DFT results

Crystal; Space group; System; Theory; Result
cubic TaRu4Au; No. 216; lattice fixed to that of TaFe4Au; PBEsol; "Voigt-Reuss-Hill Poisson ratio ν_VRH 0.375; longitudinal sound speed in the polycrystalline material 6.863 km s⁻¹; S-wave velocity of the polycrystalline material 3.069 km s⁻¹; θD from elastic constants 444.0 K"
cubic MgZr3C; No. 221; -; r2SCAN; "Voigt-Reuss-Hill Poisson ratio ν_VRH 0.210; longitudinal sound speed in the polycrystalline material 6.798 km s⁻¹; S-wave velocity of the polycrystalline material 4.120 km s⁻¹; θD from elastic constants 504.3 K"
cubic SrCa3O4; No. 221; -; r2SCAN; "Voigt-Reuss-Hill Poisson ratio ν_VRH 0.223; longitudinal sound speed in the polycrystalline material 7.415 km s⁻¹; S-wave velocity of the polycrystalline material 4.428 km s⁻¹; θD from elastic constants 593.9 K"
face-centered cubic Rn; -; starting from cubic close packing; r2SCAN+D3(BJ); Voigt-Reuss-Hill Poisson ratio ν_VRH 0.250